Simulation summary

| Compound | Space group | Case | Theory | Remark | Result |
|---|---|---|---|---|---|
| amorphous InGaZnO4 | - | In atom (bonded to 5 O; 2.75 Å from the defect) at interstitial H (charge -1; as H on metal; nearest metals In at 1.8 Å, Zn at 2.0 Å, In at 2.2 Å, In at 2.7 Å and Zn at 2.8 Å) | DFT (r2SCAN) | such values missed their lab check, which had only other elements; a learned potential made the glass; usually not the lowest form at this charge | ¹¹⁵In nuclear quadrupole coupling constant (C_Q) 279 MHz; asymmetry parameter η of the electric field gradient tensor 0.80 |
| Si(100)-(2×1), with one H on each dimer atom | - | reaction MoO2Cl2 → MoO2Cl* + Cl* (opening one of the surface's Si-Si bonds), 1.18 nm² cell | optB88-vdW//r2SCAN+rVV10 | r2SCAN+rVV10 missed its lab check on barriers; a lower path may exist; a lower, reacted state exists; a spin crossing wasn't calculated; other bonds change too | activation barrier from the adsorbed state 1.18 eV |
| pristine m-WO₃(001) | - | ordered monolayer of the thiol C2H6S (R-SH → RS* + H*, R = ethyl, H* on a surface anion) | rev-vdW-DF2 | this kind of calculation missed its lab check; at one density or more, protons moved, so the layer isn't quite the equation's product | surface coverage giving the lowest energy per molecule, out of 1.84 and 3.69 3.69 molecules/nm² |
| amorphous 2:1:2 indium-gallium-zinc oxide | - | In atom (bonded to 5 O; 3.73 Å from the defect) at an O vacancy holding two H (charge +2; as one H on metal and a hydroxyl; the missing O was bonded to 2 In and 2 Zn; nearest metals In at 2.2 Å, In at 2.6 Å, Zn at 2.7 Å, Zn at 3.0 Å and In at 3.8 Å) | LAK on r2SCAN geometries | such values missed their lab check, which had only other elements; a learned potential made the glass; the structure isn't a minimum in HSE06; the sign means little, as η is near 1 | ¹¹⁵In nuclear quadrupole coupling constant (C_Q) 229 MHz |
| tetragonal (P42/nmc) Hf0.5Zr0.5O2 with Sc on 12.5% of the cation sites and compensating vacancies on 3.12% of the O sites | - | clamped to the polar phase's (111) plane at -2% biaxial strain, in its own lowest orientation, one quasi-random Hf14Zr14Sc4O62 cell | DFT (r2SCAN) | not checked against measurements; the tetragonal cell is distorted, and is tetragonal only on average | average high-frequency dielectric constant ε_∞ 4.80 |
| NiAl | Pm-3m, #221 | aluminum-terminated (100) face, unreconstructed surface | LDA on rescaled PBEsol geometries | not checked against measurements | E_surf (chemical potentials midway between the pure elements' limits) 2.23 J m-2 |
| homogeneous gas-phase silylation step IrCl(CO)₃ + SiH₄ → Ir(SiH₃)(CO)₃ + HCl | - | - | CCSD(T)//ωB97X-D3(BJ) | not checked against measurements; its basis overbinds saddles with such heavy atoms, so the barrier is probably too low | enthalpy of the singlet transition state for step 1 of 2 relative to the separated reactants at 298 K 40.2 kJ mol⁻¹ |
| low quartz (SiO₂) | - | complex formed by an arsenic-for-silicon substitution and a boron-for-silicon substitution (As(Si)–B(Si)), charge -1, spin 1/2, about C1 symmetry, nucleus: O with 1 Si at 1.61 Å and 1 As at 1.76 Å, 1.76 Å from the atom with the most spin | PBEsol on HSE06 geometries | this charge is never the stable one | a_iso(¹⁷O) -24.6 MHz; electron–nuclear dipolar coupling constant T for ¹⁷O (A∥ = A_iso + 2T) -5.32 MHz; eQV_zz/h at the ¹⁷O nucleus -7.35 MHz; net unpaired spin inside the atomic Voronoi polyhedron 0.031 electrons |
| gallium zinc oxide (amorphous, 5 Ga per 1 Zn) | - | O atom (neighbours Ga at 1.89 Å (which has 4 O), Ga at 1.89 Å (4 O), Ga at 1.90 Å (4 O); 2.45 Å from the defect) at an O vacancy (charge +1; the missing O was bonded to 3 Ga; nearest metals Ga at 1.8 Å, Ga at 2.0 Å, Ga at 2.3 Å, Ga at 3.2 Å and Ga at 3.7 Å) | HSE06 on r2SCAN geometries | a learned potential made the glass; this form is never the stable one in HSE06 | atomic s spin population ρ_s in the PAW sphere 0.009 electrons; p spin population ρ_p inside the atom's PAW sphere 0.044 electrons |
| Σ73 (830)[001] symmetric tilt grain boundary in fcc Ir | - | - | LAK + Landauer transport | the same calculation in r2SCAN missed its lab check | RA 0.783 fΩ m²; mean electron reflectance 61.3 %; Landauer conductance divided by cross-sectional area 0.7820 ×10¹⁵ S/m² |
| gas-phase oxidative addition of NH₃ to IrCl(CO)₂ to form IrH(NH₂)Cl(CO)₂ | - | - | ωB97X-D3(BJ) | - | net atomic charge of Ir in the product from Hirshfeld population analysis 0.20 e |
| fifth transition state in the aqueous cleavage of the Si-N bond of Si(NH2)3-N(SiH3)2 (a cluster model of silicon nitride) by water (helped by H3PO4) | - | 3 further explicit waters, etchant at 1 mol/L, associative path; at this point: H transfer | B3LYP-D4/C-PCM | - | Si-N bond distance (bond to the leaving group) 1.915 angstrom; magnitude of the unstable-mode frequency 1046 cm^-1 |